Calculated properties

With mBJ, we obtain for FeLa2LiO6 in R-3, rhombohedral (-1.5% [0001] uniaxial strain) (remark: not the ground state) a magnetic moment of 0.30 μB per atom. With hybrid DFT (HSE06), we obtain for Cu5O12V4 in C2/c, monoclinic (remark: doubtful) a magnetic moment of 0.05 μB per atom. Calculations on AlFe14Si in Cmmm, orthorhombic with GAM yield a magnetic moment of 2.15 μB per atom. Calculations on Ca2Cr2Cu2S5Te in Pm, monoclinic with PBEsol+SOC yield a magnetic moment of 0.50 μB per atom.